KTlBeI4 (P2_1/m) by r2SCAN+rVV10 => nearest-neighbour Be–I distance 2.41 Å, nearest-neighbour K–I distance 3.43 Å, nearest-neighbour Tl–I distance 3.51 Å
MnCoB2 (Amm2) by r2SCAN => slope of ln(magnetic moment) vs. ln(volume) 1.30, hydrostatic bulk modulus 233 GPa
ZrIrGa4 (Cmcm) by r2SCAN => Ga 4p electron count per atom (filled states) 2.1, centroid of the occupied Ga 4p PDOS (EF = 0) -4.11 eV
PdTa3S6 (P63/mcm) by r2SCAN => mean Bader atomic volume of palladium 16.0 Å³, mean Bader atomic volume of tantalum 12.9 Å³, mean Bader atomic volume of sulfur 21.3 Å³
SrCa2SnH2 (Cmcm) by r2SCAN => formation energy per atom -0.72 eV per atom
HoPtGe (Pnma) by r2SCAN => C44 75.9 GPa, C55 64.3 GPa, C66 47.0 GPa
Cs4V2O7 (C2/m) by r2SCAN shifted to the HSE06 gap => refractive index in the long-wavelength limit 1.79, high-frequency dielectric constant ε∞ 3.20, refractive index at 589 nm 1.82, long-wavelength Δn 0.086, birefringence at a wavelength of 589 nm 0.091, Abbe number Vd 32
CsHgAsSe3 (P2_1/c) by r2SCAN+rVV10 => bulk modulus divided by modulus of rigidity 2.48, speed of sound (longitudinal) 2.12 km/s, transverse sound velocity 1.09 km/s, mean acoustic wave velocity 1.22 km/s, θ_Debye 114 K, κ_min 0.24 W/m-K
Ag5Au5Zn2 (C2/m) by r2SCAN => average Bader charge of Ag 0.14 e, average Bader charge of Au -0.36 e, average Bader charge of Zn 0.55 e
Ti3Fe2Cu (P4/mmm) by r2SCAN => formation energy per atom -0.17 eV per atom
NaNiF4 (P2_1/c) by r2SCAN+U => formation energy per atom -2.30 eV per atom
ScTiNiIr (F-43m) by r2SCAN => Ir 5d electron count per atom (filled states) 8.0, centroid of the occupied Ir 5d PDOS (EF = 0) -3.65 eV
Zr2FeCu (P4/mmm) by r2SCAN => formation energy per atom -0.08 eV per atom
Sc4Cu2In5 (P2/m) by r2SCAN => position of the reflectivity dip 430 nm, reflectance R(λ_dip) 46 %
güggenite (Cu2MgO3) by r2SCAN => zz component of the Cu electric-field-gradient tensor in its principal axis system -7.56 ×10²¹ V/m², EFG asymmetry parameter η at the Cu site 0.38, absolute value of eQV_zz/h at the copper nucleus 40.2 MHz, highest pure quadrupole resonance frequency of copper 20.6 MHz, zz component of the Mg electric-field-gradient tensor in its principal axis system -1.57 ×10²¹ V/m², EFG asymmetry parameter η at the Mg site 0.40
PrAuPb (P63/mmc) by r2SCAN => mean Bader atomic volume of praseodymium 22.6 Å³, mean Bader atomic volume of gold 28.1 Å³, mean Bader atomic volume of lead 29.8 Å³
K3H2I3 (C2/m) by HSE06 => computed bandgap energy 5.30 eV
RbLiRe2O8 (C2/m) by r2SCAN => zz component of the Rb electric-field-gradient tensor in its principal axis system 5.57 ×10²¹ V/m², EFG asymmetry parameter η at the Rb site 0.58, absolute value of eQV_zz/h at the rubidium nucleus 18.0 MHz, highest pure quadrupole resonance frequency of rubidium 9.48 MHz, zz component of the Li electric-field-gradient tensor in its principal axis system 0.27 ×10²¹ V/m², EFG asymmetry parameter η at the Li site 0.24
CaYCu2 (Fm-3m) by r2SCAN => absorption cross section per unit volume of a small sphere in water from 400 to 700 nm 34 μm²/μm³, absorption cross section per unit volume of a small sphere in water from 700 to 1350 nm 8.1 μm²/μm³
Na2MgGeBr6 (R3) by r2SCAN+rVV10 => formation energy per atom -1.36 eV per atom
Ba2MgPt4Sn3 (P-4m2) by r2SCAN => density of electronic states at εF 0.58 per eV per atom
RbCu2F4 (I41/a) by HSE06 => size of the largest magnetic moment inside any copper atomic sphere 0.42 μB
W4Mo (I4/m) by r2SCAN => density of states at the Fermi energy including spin-orbit interaction 0.39 per eV per atom
TiVRu2 (P4/mmm) by r2SCAN => on-site magnetic moment m_V 0.78 μB, on-site magnetic moment m_Ru -0.10 μB